Computed values

- amorphous phase of In-Ga-Zn-O with 5:1:6 cation stoichiometry, O atom (of a hydroxyl; neighbours Zn at 2.01 Å (which has 4 O), In at 2.17 Å (5 O), Zn at 2.32 Å (5 O); H at 0.990 Å; 0.99 Å from the defect) at interstitial H (charge +1; as a hydroxyl; nearest metals Zn at 2.4 Å, Zn at 2.4 Å, In at 2.5 Å, Zn at 2.8 Å and In at 2.9 Å): LAK on r2SCAN geometries (remark: such values missed their lab check; a learned potential made the glass) oxygen-17 quadrupolar coupling C_Q -4.38 MHz, EFG asymmetry parameter η 0.43
- bare TiN(100), (2,4-dimethylpentadienyl)(ethylcyclopentadienyl)ruthenium adsorbed on a full inhibitor layer of 3-hexyne (bound by hexyne → C6H9* + ½ H2; 2.8 per nm²), less one molecule per cell,, 1.78 nm² cell: r2SCAN+rVV10 (remark: not checked against measurements; its electronic state is in doubt) adsorption energy for molecular (undissociated) adsorption, negative if favourable -1.00 eV
- amorphous In-Ga-Zn oxide (In:Ga:Zn = 5:1:3), In atom (bonded to 5 O; 3.46 Å from the defect) at interstitial H (charge -1; as H on metal; nearest metals Zn at 1.7 Å, In at 1.9 Å, In at 2.9 Å, Zn at 3.1 Å and In at 3.5 Å): LAK on r2SCAN geometries (remark: such values missed their lab check, which had only other elements; a learned potential made the glass; usually not the lowest form at this charge; includes a lasting rearrangement of the glass) ¹¹⁵In quadrupole coupling C_Q (eQV_zz/h) -192 MHz
- gaseous AuH, name: gold monohydride: ωB97M-V//ωB97X-D3(BJ) (remark: not checked against measurements) IP_vert 9.93 eV, adiabatic ionisation energy 9.93 eV, vertical electron affinity EA_v 0.60 eV, electron affinity (adiabatic) 0.67 eV, VDE of the anion 0.73 eV
- free-standing Hf0.5Zr0.5O2 slab (parent phase: monoclinic P21/c, orientation: (-111), cation layers: 6), Hf and Zr in alternate planes, bare, doped with 1 Si for Hf per 44 Å² cell, dopants in the outermost cation layer: r2SCAN+rVV10 (remark: this method missed its lab check) E_seg(Si) relative to a mid-film site (negative means segregation is preferred) -1.154 eV per Si
- clean ruthenium (0001) surface, reaction HfCpCl3 → Hf(C5H5)Cl2* + Cl* (HfCpCl3 = trichloro(cyclopentadienyl)hafnium) at a full inhibitor layer of acetylacetone (enol) (bound by Hacac → C5H7O2* + ½ H2; 2.5 per nm²), 1.57 nm² cell: optB88-vdW//r2SCAN+rVV10 (remark: not checked against measurements; the inhibitors move aside, over an unknown barrier) E(adsorbed products) − E(separated reactants) -0.38 eV
- polar orthorhombic (Pca21) ZrO2 with Y on 12.5% of the cation sites and compensating vacancies on 3.12% of the O sites, stress-free, one quasi-random Zr28Y4O62 cell, single domain, axis 1 the long one and 3 along the polarization as counted from fluorite: r2SCAN+rVV10 (remark: a more distorted form of the stress-free polar phase is lower) electronic (clamped-ion) part of the piezoelectric coefficient e33 0.54 C/m2, e33, ionic part -1.56 C/m2, clamped-ion elastic constant C33 413 GPa
- α-Al2O3, complex of C at the Al position and a vacancy on the Al sublattice, charge +1, spin 3/2, about C1 symmetry, nucleus: Al with 6 O at 1.83 to 1.98 Å, 1.87 Å from the atom with the most spin: DD-PBE0 on HSE06 geometries (remark: a state with opposed spins is lower; the ground state is unsure) ²⁷Al C_Q -2.96 MHz, integrated spin magnetization in the atom's Voronoi volume -0.008 electrons
- wurtzite-type AlN with scandium substituted on 27.1% of the cation sites, (0001) film at +1% biaxial strain, one quasi-random Al35Sc13N48 cell, uniform polarization reversal through the layered hexagonal structure: GGA-PBEsol (remark: not checked against measurements) ΔE_sw (switching barrier) 166.7 meV per formula unit, end-point energy difference of the switching path (final minus initial) at fixed dopant arrangement 2.6 meV per formula unit
- reaction dmbd* → CH3C(CH2)C(CH2)CH2* + H* on Al-terminated RuAl(100), dmbd: 2,3-dimethylbutadiene: harmonic transition-state theory on optB88-vdW//rev-vdW-DF2 (remark: the same calculation in rev-vdW-DF2 missed its lab check on barriers) log10 of the forward rate constant in s⁻¹ at 200 °C -0.8, log10 of the forward rate constant in s⁻¹ at 300 °C 1.5, log10 of the forward rate constant in s⁻¹ at 400 °C 3.2, log10(k_rev/s⁻¹) at 300 °C, per site at unit coverages 3.1, log10 of the probability of reaction per surface impingement from the gas at 300 °C 0.0
- Si36N22C28H54 model of a-SiCN:H at 39 at% H, reaction Si-H + NH3 → Si-NH2 + H2 of one molecule with one Si-H bond, at one 1.5 Å bond picked for a low transition state, with the attacked Si bonded to 2 H, 1 N and 1 C, and the leaving H to 1 Si, with the molecule beside it, before it reacts: r2SCAN+rVV10 (remark: the glass is a bond-switching model) Si···H separation of the attacked centre and the leaving atom 1.49 Å, d(Si–N) between the attacked atom and the N from the molecule 3.65 Å, r(N_mol···H_transferred) 1.02 Å, leaving-H to transferred-H distance 4.17 Å
- amorphous phase of In-Ga-Zn-O with 1:1:2 cation stoichiometry, Zn atom (bonded to 4 O; 3.61 Å from the defect) at interstitial H (charge -1; as a hydroxyl; nearest metals Zn at 2.4 Å, Zn at 2.4 Å, Zn at 2.5 Å, Ga at 2.8 Å and In at 3.0 Å): LAK on r2SCAN geometries (remark: such values missed their lab check; a learned potential made the glass; it may ionize in a larger cell; metals trap two of the electrons, and in HSE06 such forms are almost never as stable as charge +1) C_Q(⁶⁷Zn) 13.5 MHz
- a-SiC:H with 42 at.% H (modeled as Si40C44H60), one NO molecule, at one cell's bottleneck, in a ring of 9 Si and 9 C atoms, centred 1.84 Å from the nearest atom of the undisturbed glass, closest contact N to H 1.84 Å, at the transition state: r2SCAN+rVV10 (remark: the glass is a bond-switching model; the search can miss sites where the gas takes an electron or reacts; for the intact gas, which may also react with the glass) Bader charge q_mol of the molecule -0.21 e, fraction of the gas-phase spin moment remaining localized on the molecule 0.94, molecular bond distance d_mol 1.182 Å, maximum atomic displacement of the glass 0.90 Å, strain energy E_strain of the host glass 0.58 eV
- the reaction SiCl2F2* → SiCl2F* + F* on Ru/Si-terminated CsCl-type RuSi(110): rev-vdW-DF2 (remark: this method missed its lab check; DFT didn't follow the whole path) activation barrier relative to the adsorbed reactant 0.83 eV, apparent activation energy relative to the gas-phase reactant 0.50 eV
- clean tungsten (110) surface, reaction Mo(NMe2)4 → Mo(NMe2)3* + NMe2* (Mo(NMe2)4 = tetrakis(dimethylamido)molybdenum) at a full inhibitor layer of bis(dimethylamino)dimethylsilane (bound by SiMe2(NMe2)2 → SiC4H12N* + C2H6N*; 1.3 per nm²), less one molecule per cell,, 1.48 nm² cell, gas at 10 Pa: transition-state theory on rev-vdW-DF2//r2SCAN+rVV10 (remark: not checked against measurements; the inhibitors move aside, over an unknown barrier; with estimated vibrations) Arrhenius activation energy E_a with the adsorbed state as initial state, T = 250 °C 0.34 eV, log10 k_fwd (k_fwd in s⁻¹, adsorbed reactant) at 250 °C 9.8, log10 of the reverse rate constant in s⁻¹ at 250 °C 5.3, log10 of the reaction probability per surface collision at 250 °C 0.0
- IrI3(ads) → IrI2(ads) + I(ads) on Si-terminated IrSi(011) (axes b < a < c): RPBE//rev-vdW-DF2 activation barrier relative to the adsorbed reactant 0.25 eV
- gas-phase formation of Al(OOH)F2 and HF from AlF3 and H2O2 by protonolysis: transition-state theory with Eckart tunneling on ωB97M-V//ωB97X-D3(BJ) (remark: this method missed its lab check on rates; overstated, as the saddle lies below the reactants; the pair may be trapped as a complex) decadic logarithm of the reaction rate constant in cm³ per molecule per second at 100 °C in the high-pressure limit -13.6, decadic logarithm of the reaction rate constant in cm³ per molecule per second at 200 °C in the high-pressure limit -13.3, decadic logarithm of the reaction rate constant in cm³ per molecule per second at 300 °C in the high-pressure limit -13.2, decadic logarithm of the reaction rate constant in cm³ per molecule per second at 400 °C in the high-pressure limit -13.1
- tetragonal PbTiO3 [P4mm], Zr on Pb's site: r2SCAN with HSE06 band edges + a polaron self-interaction correction (remark: less sure for a partly filled d or f shell; the host's gap is unsure) transition level ε(2+/1+) measured from the VBM 2.80 eV, transition level ε(2+/1+) measured down from the CBM 0.26 eV
- neutral complex [VCl2(OH)(H2O)3] in water, octahedral, triplet: ωB97M-V/SMD//B3LYP-D4 with no outer waters q_IAO(V) 1.30 e, average net charge per Cl ligand from IAO population analysis -0.64 e, mean IAO partial charge on the H₂O ligands 0.14 e, OH ligand charge (IAO) -0.45 e, highest IAO charge on any H atom 0.435 e, V spin population 2.01
- the reaction CH2NH* → CH2N* + H* on Si-terminated tetragonal WSi2(112): optB88-vdW//rev-vdW-DF2 (remark: not checked against measurements) energy of reaction with all species adsorbed separately -0.33 eV
- [In(NH3)5(H2O)]3+ in water, octahedral, singlet: ωB97M-V/SMD//B3LYP-D4 with no outer waters q_IAO(In) 1.62 e, mean charge on an ammine (NH3) ligand from intrinsic atomic orbital analysis 0.24 e, total IAO partial charge of the H₂O ligand 0.16 e, highest IAO charge on any H atom 0.436 e
- amorphous indium-gallium oxide (3:1 In:Ga), Ga atom (with a share of the trapped electrons; neighbours O at 1.88, 1.90 and 1.93 Å; nearest metal In at 2.69 Å; 1.7 Å from the defect) at an O vacancy holding one H (charge -1; as H on metal; the missing O was bonded to 1 In and 2 Ga; nearest metals Ga at 1.7 Å, Ga at 1.9 Å, In at 2.0 Å, In at 3.2 Å and Ga at 3.2 Å): HSE06 on r2SCAN geometries (remark: such values missed their lab check; a learned potential made the glass; it may ionize in a larger cell; metals trap two of the electrons, and in HSE06 such forms are almost never as stable as charge +1) C_Q(⁷¹Ga) -22.6 MHz, EFG asymmetry parameter η 0.40
- gas-phase reaction InCl3(PMe3) → InCl3 + PMe3: ωB97M-V//PBE0-D3(BJ) (remark: this method missed its lab check) bond dissociation energy at 298 K (as an enthalpy) 139.7 kJ mol⁻¹, Δ_rG (298 K, 1 bar) 96 kJ mol⁻¹, Δ_rG (500 K, 1 bar) 63 kJ mol⁻¹, Δ_rG (700 K, 1 bar) 30 kJ mol⁻¹
- amorphous HfO2 with 6.7 OH per nm², reaction [C6H6N]* + HfCp2Me2 → Me* + [C6H6N]Hf(C5H5)2Me (HfCp2Me2 = bis(cyclopentadienyl)dimethylhafnium) at a full inhibitor layer of aniline (bound by aniline + OH* → C6H6N* + H2O; 4.2 per nm²), 1.19 nm² cell, gas at 10 Pa: transition-state theory on HSE06-D3(BJ)//r2SCAN+rVV10 (remark: not checked against measurements; one patch of a glass that a learned potential made; with estimated vibrations) log10 of the net turnover frequency in s⁻¹ at 150 °C, neglecting competing reactions -24.1, log10 of the net turnover frequency in s⁻¹ at 250 °C, neglecting competing reactions -20.0, log10 of the net turnover frequency in s⁻¹ at 350 °C, neglecting competing reactions -17.2